First-principles data

The reaction HfH* + F* + SiH4(g) → HfH2* + SiH3F(g) at a top Hf atom (originally bonded to 6 F) on amorphous HfOF$_2$ model (cell area 1.39 nm²) was studied in r2SCAN+rVV10 (remark: not checked against measurements; one site of one small amorphous model), where its reaction energy of the ligand's uptake equals 0.96 eV.